amorphous In-Ga oxide (In:Ga = 1:1), O atom (bonded to 3 In and 1 Ga; 3.21 Å from the defect) at an O vacancy holding one H (charge +1; as H on metal; the missing O was bonded to 3 Ga; nearest metals Ga at 1.7 Å, Ga at 2.0 Å, Ga at 2.3 Å, Ga at 3.3 Å and In at 3.5 Å) by HSE06 on r2SCAN geometries (remark: such values missed their lab check; a learned potential made the glass) => quadrupole coupling C_Q of ¹⁷O -2.05 MHz